Computed values

- low-density non-crystalline InGaZnO4 (mass density 5.53 g/cm³), O atom (bonded to 2 In and 1 Ga at 1.84 to 2.16 Å), defect-free, quenched sample 4: LAK on r2SCAN geometries (remark: such values missed their lab check; a learned potential made the glass) NQCC C_Q for ¹⁷O 4.20 MHz